MgZn$_5$S$_2$Se$_4$ [Cm], neutral missing Zn atom ($\mathrm{v_{Zn}}$) (site 3 of 5), 24-atom cell, from the pure elements; rev-vdW-DF2 (remark: doubtful: it includes the strain energy of another functional's geometry); E$_f$ 3.77 eV